Calculated properties

With SevenNet-l3i5 (machine-learned potential), we obtain for rhombohedral Ga₃LuO₆ in R3 (remark: without LO-TO splitting) an ω_max(Γ) of 626 1/cm.

With r²SCAN, we obtain for monoclinic hafnium oxide in C2/m (ε_biax = +0.8% in the (100) plane) a maximum distance from O to its first-shell neighbors of 2.230 angstrom and an out-of-plane strain normal to (100) of -0.817 %.